Compound; Space group; Case; Theory; Theoretical energy gap [eV]
MnAl2S2Se2; P1, triclinic; -; M08-HX; 5.51
WSe3; Im-3; -1% biaxial strain in the (001) plane; HISS; 0.00
SbBN2; P-4m2; -; DFT (PBEsol); 0.00
GaAlNAs; P2221, orthorhombic; -2% equibiaxial strain in (010); rSCAN; 0.00